Calculations on AsTeS<sub>2</sub> (P1) with HSE06+D3(BJ) (remark: doubtful) yield a hole effective mass m<sub>h</sub>* harmonically averaged over directions of 0.334 m_e.